DFT results

baddeleyite-type hafnium oxide, interstitial H complexed with interstitial N, charge -1, spin 1/2, about C1 symmetry, nucleus: H with 1 N at 1.01 Å and 2 Hf at 2.45 to 2.51 Å, part of the defect, 1.01 Å from the atom with the most spin / r²SCAN on HSE06 geometries (remark: this charge is never the stable one) / isotropic hyperfine constant a of the ¹H nucleus: -38.1 MHz / axial component b of the ¹H hyperfine tensor (with A∥ = a + 2b): 20.9 MHz / net unpaired spin inside the atomic Voronoi polyhedron: 0.021 electrons